rev-vdW-DF2 gives B(ads) on Mo(110) predosed with Cl to 8.9 atoms per nm² (1.12 nm² surface supercell) (remark: the surface itself rearranges; the layer rearranges into a higher form than its reference, and a lower one may exist; an adsorbed atom has sunk below the surface) a minimum bond length from adsorbed-species boron to surface molybdenum of 2.14 angstrom.